According to r2SCAN+rVV10, YC (C2/m) has a stiffness matrix element C11 of 68.7 GPa, a stiffness matrix element C12 of 42.9 GPa, a stiffness matrix element C13 of 33.7 GPa, a stiffness matrix element C22 of 191 GPa, a stiffness matrix element C23 of 14.3 GPa and a stiffness matrix element C33 of 254 GPa.
At the DFT-r2SCAN level, orthorhombic Ir5Ni (Amm2, no. 38) shows a stiffness matrix element C44 of 182 GPa, a stiffness matrix element C55 of 80.4 GPa and a stiffness matrix element C66 of 103 GPa.
At the r2SCAN+rVV10 level, orthorhombic BiCa2Sb2 (Immm, no. 71) shows a stiffness matrix element C11 of 78.4 GPa, a stiffness matrix element C12 of 45.6 GPa, a stiffness matrix element C13 of 25.8 GPa, a stiffness matrix element C22 of 101 GPa, a stiffness matrix element C23 of 9.0 GPa and a stiffness matrix element C33 of 85.4 GPa.
At the r2SCAN+U level, triclinic VCoO3 (P-1, no. 2) shows a stiffness matrix element C44 of 66.9 GPa, a stiffness matrix element C55 of 61.3 GPa, a stiffness matrix element C66 of 98.0 GPa, a stiffness matrix element C14 of -5.6 GPa, a stiffness matrix element C15 of 15.0 GPa and a stiffness matrix element C16 of 0.8 GPa.
According to r2SCAN+rVV10, monoclinic C8H18N2NiP2S2 (P2_1/c, no. 14) has a stiffness matrix element C46 of -1.2 GPa.
According to DFT-r2SCAN, monoclinic Ca3K2Si3O10 (C2/c, no. 15) has a stiffness matrix element C11 of 194 GPa, a stiffness matrix element C12 of 58.7 GPa, a stiffness matrix element C13 of 49.0 GPa, a stiffness matrix element C22 of 130 GPa, a stiffness matrix element C23 of 40.1 GPa and a stiffness matrix element C33 of 154 GPa.
At the DFT-r2SCAN level, pyrite-type PdS2 (Pa-3) (remark: elastically unstable) shows a stiffness matrix element C11 of 84.9 GPa, a stiffness matrix element C12 of 111 GPa and a stiffness matrix element C44 of 36.0 GPa.
At the r2SCAN+rVV10 level, triclinic C14H24Br3CoN4 (P-1, no. 2) shows a stiffness matrix element C45 of -0.1 GPa, a stiffness matrix element C46 of 0.8 GPa and a stiffness matrix element C56 of 1.2 GPa.
At the r2SCAN+rVV10 level, orthorhombic CdMgSe2 (Pmc2_1, no. 26) shows a stiffness matrix element C44 of 13.4 GPa, a stiffness matrix element C55 of 13.4 GPa and a stiffness matrix element C66 of 14.6 GPa.
At the DFT-r2SCAN level, orthorhombic Au3AgSr4 (Pmm2, no. 25) shows a stiffness matrix element C44 of 22.6 GPa, a stiffness matrix element C55 of 17.6 GPa and a stiffness matrix element C66 of 21.0 GPa.
According to r2SCAN+rVV10, monoclinic Bi4ScYLa2 (P2/m, no. 10) has a stiffness matrix element C11 of 98.0 GPa, a stiffness matrix element C12 of 30.2 GPa, a stiffness matrix element C13 of 43.2 GPa, a stiffness matrix element C22 of 99.0 GPa, a stiffness matrix element C23 of 43.4 GPa and a stiffness matrix element C33 of 85.4 GPa.
According to DFT-r2SCAN, cubic InCu7 (Fm-3m, no. 225) has a stiffness matrix element C11 of 175 GPa, a stiffness matrix element C12 of 126 GPa and a stiffness matrix element C44 of 78.9 GPa.
According to DFT-r2SCAN, BaCa2Cu2Ge2 (R-3m) has a stiffness matrix element C11 of 98.2 GPa, a stiffness matrix element C12 of 28.8 GPa, a stiffness matrix element C13 of 26.6 GPa, a stiffness matrix element C33 of 48.1 GPa, a stiffness matrix element C44 of 25.8 GPa and a stiffness matrix element C14 of 3.7 GPa.
According to DFT-r2SCAN, Ag3(O2)F2 (C2/m) has a stiffness matrix element C46 of -0.6 GPa.
According to DFT-r2SCAN, orthorhombic RhZrP (Pnma, no. 62) has a stiffness matrix element C11 of 308 GPa, a stiffness matrix element C12 of 162 GPa, a stiffness matrix element C13 of 134 GPa, a stiffness matrix element C22 of 329 GPa, a stiffness matrix element C23 of 146 GPa and a stiffness matrix element C33 of 375 GPa.
At the DFT-r2SCAN level, AgBi2RuO6 (R3) shows a stiffness matrix element C15 of -6.2 GPa.